Task: estimate the r²SCAN+rVV10 result for the reaction O-AlMe(OiPr)* + OH → O-Al(OH)(OiPr)* + Me (ligand's substitution by a radical; following O-H* + AlMe2(OiPr) → O-AlMe(OiPr)* + CH4; the grafted Al is bonded to one O and one OH of the surface) on α-cristobalite SiO2(101) with 4.9 single Si-OH groups per nm² (1.63 nm² surface cell) (remark: the saddle may be that of another motion).
Answer: Al-O distance at the transition state (a bond that the reaction forms) 1.71 Å, Al-C distance at the transition state (a bond that the reaction breaks) 2.47 Å and lower bound on the transition state's imaginary frequency 66 cm-1